HISS run on an N dangling bond (backed by two Si) near the interface of Si3N4 on GaN(1-100), 3.1 Å into the amorphous Si3N4 from interface 1, total charge 0, reaction: N• + H2 → N-H + H (remark: one path at one site in one model; not checked against measurements) finished: initial-state energy, E_IS, with the lone neutral dangling bond and H2 in the gas phase as the energy zero = 0.77 eV, relative energy of the transition state (zero: separated neutral dangling bond and H2 gas molecule) = 1.06 eV, energy change from the isolated neutral dangling bond and gaseous H2 to the final state = 0.17 eV, total-energy change from separated reactants to separated products = -0.04 eV
HSE06 hybrid DFT run on a C dangling bond (backed by three Si) near the interface of SiO2 on the polar faces of 4H-SiC (model 2), 0.8 Å into the 4H-SiC from interface 2, the C face, (000-1), of 4H-SiC against SiO2, total charge 0, reaction: C• + H2 → C-H + H (remark: one path at one site in one model; the start is hardly a minimum; this method missed its lab check) finished: initial-state energy, E_IS, with the lone neutral dangling bond and H2 in the gas phase as the energy zero = 0.96 eV